DFT results

Within r²SCAN, Ir6NiMn (#123) is found to have an atomic volume of 13.7 Å^3/atom.
CrFe2Ge (#139) was studied in r²SCAN, where its Cr–Ge nearest-neighbor distance equals 2.57 Å and its first-neighbor distance r(Fe–Fe) equals 2.57 Å.
SrCa8Sb6 (R-3) was studied in r²SCAN+rVV10, where its conduction-band density-of-states effective mass equals 1.7 m0, its electron effective density of states (Nc) at room temperature equals 5.6e+19 cm^-3, its energy separation to the next conduction band equals 0.14 eV, its hole effective mass equals 0.51 m0, its effective hole mass for density of states calculations equals 0.73 m0 and its VB effective density of states at room temperature equals 1.6e+19 cm^-3.
TaTi3 (#63) was studied in r²SCAN, where its Ti 3d contribution to N(E_F) in states per eV per Ti atom equals 1.05 and its Ta 5d contribution to N(E_F) in states per eV per Ta atom equals 0.75.
Within r²SCAN, BaIn4F12 (Im-3m) is found to have a mean imaginary dielectric constant ε₂ due to interband transitions at wavelengths of 800 to 2500 nm of 1.7.
InZnY4 (#123) was studied in r²SCAN, where its ε_2 at 3 eV excluding the intraband (Drude) term equals 13 and its ε_2 at 5 eV excluding the intraband (Drude) term equals 5.2.
Within r²SCAN, Sr3C3Te (#187) is found to have a tellurium electric field gradient (V_zz) of 10.4 ×10²¹ V/m² and a η of the EFG at Te of 0.00.
PuMn2Se4 (#63) was studied in r²SCAN, where its DOS at the Fermi level equals 0.47 per eV per atom.
TiZrCrO6 (#102) was studied in r²SCAN+U, where its average Cr Bader charge equals 2.12 e, its average Zr Bader charge equals 2.71 e, its average Ti Bader charge equals 2.42 e and its average O Bader charge equals -1.21 e.
Within r²SCAN, Ru5Si3 (#55) is found to have an ε_2 at 0.5 eV excluding the intraband (Drude) term of 87, an ε_2 at 0.75 eV excluding the intraband (Drude) term of 49, an ε_2 at 1 eV excluding the intraband (Drude) term of 38, an ε_2 at 1.25 eV excluding the intraband (Drude) term of 33, an ε_2 at 1.5 eV excluding the intraband (Drude) term of 30 and an ε_2 at 2 eV excluding the intraband (Drude) term of 25.
ZnIr3Y2 (#166) was studied in r²SCAN, where its width of the photon-energy range with hyperbolic dispersion equals 0.00 eV and its mean imaginary dielectric constant ε₂ due to interband transitions at wavelengths of 800 to 2500 nm equals 47.
Sn12YbNa10 (#217) was studied in r²SCAN, where its average volume of sodium atoms by Bader partitioning equals 11.7 Å^3, its average volume of ytterbium atoms by Bader partitioning equals 18.9 Å^3 and its average volume of tin atoms by Bader partitioning equals 47.1 Å^3.
IrSCl (#156) was studied in r²SCAN+rVV10, where its average volume of iridium atoms by Bader partitioning equals 15.7 Å^3, its average volume of sulfur atoms by Bader partitioning equals 20.2 Å^3 and its average volume of chlorine atoms by Bader partitioning equals 22.4 Å^3.
Within r²SCAN+rVV10, CuSmBaSe2S (#63) is found to have an atomic volume of 25.0 Å^3/atom.
C10H14INO3 (P-1) was studied in r²SCAN+rVV10, where its elastic constant C44 equals 7.9 GPa, its elastic constant C55 equals 6.1 GPa, its elastic constant C66 equals 8.6 GPa, its elastic constant C14 equals -3.1 GPa, its elastic constant C15 equals 3.2 GPa and its elastic constant C16 equals -1.2 GPa.
Within r²SCAN, Zn3AcN3 (#176) is found to have an effective mass of conduction electrons within the a–b plane of 0.29 m0 and a c-axis electron effective mass of 0.17 m0.